First-principles data

r²SCAN+rVV10 run on TiVC(100) (I-4m2, No. 119), slab thickness = 4.1 Å finished: surface energy σ = 2.31 J/m2
r2SCAN meta-GGA run on TiTaCr4 (F-43m, No. 216), Nb dopant on a Ti site (NbTi), 1 of 4 replaced finished: ΔE_sub = 0.28 eV
r2SCAN meta-GGA run on Ti5RhCo4(110) (P4/mmm, No. 123), slab thickness = 8.3 Å (remark: doubtful) finished: magnetization M = 0.15 μB/atom
DFT (PBEsol) run on Ca2Ru3O8 (P1, No. 1), vanadium dopant on a Ru site (site 2 of 3), 1 of 6 replaced (remark: doubtful) finished: ΔE_sub = -4.97 eV